the study of a defect (r2SCAN, against HSE06's band edges) predicts that the point defect Hᵢ in NaBC (P6̄m2) has a defect's formation energy in mid-gap, under the growth that favours it of 2.12 eV.
r2SCAN gives Ba₃TiO₅ (P4/ncc) a bulk modulus of 57 GPa.
r2SCAN predicts that Li24CuZn7P4 (P3m1) has an energy of formation of -0.41 eV/atom.
r2SCAN+rVV10 gives SiB₅CP₅ (P3m1) a density of 3.00 g/cm³, an energy above competing phases of 45 meV/atom and a cohesive energy of 5.57 eV/atom.
r2SCAN gives Ni₁₆Ag₃Cd₃As₇ (R3m) a density of 9.35 g/cm³, a cohesive energy of 3.83 eV/atom and a states at Fermi level of 0.345 per eV per atom.
r2SCAN+rVV10 predicts that the (0001) surface of K2Ba4C12H7 (P-3m1) has a surface energy of 0.23 J/m2.
HSE06 predicts that RhSn₁₂Ge₂AsO₃₂ (Fmmm) has a computed band gap with spin-orbit coupling of 1.74 eV, a density of 6.86 g/cm³ and an energy above competing phases of 40 meV/atom.
r2SCAN predicts that the point defect Heᵢ in disilicon dinitride oxide (Aea2) has a binding energy of one added He atom of -0.83 eV, a volume that one added He atom takes up of 3.0 Å³ and a change of the cell's net moment with one He atom added of 0.00 μB.
r2SCAN predicts that the gallium oxide (111) surface (Ia3̄) has a surface energy of 0.96 J/m2.
PBEsol predicts that MgPd3Te4 (P-3m1) has a net moment of 0.00 μB/atom.
r2SCAN gives the point defect Heᵢ in RuPdAlSi (P4/mmm) a binding energy of one added He atom of -0.32 eV, a volume that one added He atom takes up of 1.3 Å³ and a change of the cell's net moment with one He atom added of 0.00 μB.
r2SCAN predicts that BaLa₅AlSnN₂ (P4/mmm) has a net moment of 0.00 μB/atom.
r2SCAN predicts that AlZr₁₂Sn₂RuO₃₂ (Fmm2) has a volume of 11.2 Å³/atom.
HSEsol predicts that MgAl₂Si₂C₄ (P2₁/c) has a net moment of 0.00 μB/atom.
r2SCAN+rVV10 predicts that Ac₄Mg₃Ir₂ (P2/m) has a net moment of 0.00 μB/atom.
r2SCAN gives Co₁₅Au₅N₄ (P3̄m1) a net moment of 1.10 μB/atom.
r2SCAN+rVV10 predicts that La₃SnO (Pm3̄m) has a net moment of 0.00 μB/atom.
r2SCAN gives SrZn₂F₆ (P3̄1m) an energy of formation of -3.13 eV/atom.
r2SCAN gives Ga₃P₆N₁₃ (R3m) a bulk modulus of 158 GPa.
r2SCAN gives SrNiIrGaGe (P4/nmm) a computed band gap of 0.00 eV.
r2SCAN gives NiGa₂ (Immm) a net moment of 0.00 μB/atom.
HSE06 gives Ra3Ba4O2(O2)5 (I4/mmm) a volume of 18.3 Å³/atom.
r2SCAN0 gives MnAl₇F₂₄ (P1̄) an energy of formation of -3.85 eV/atom.
r2SCAN+rVV10 predicts that Mg27Te17Se6S4 (F-43m) has a computed band gap of 2.41 eV.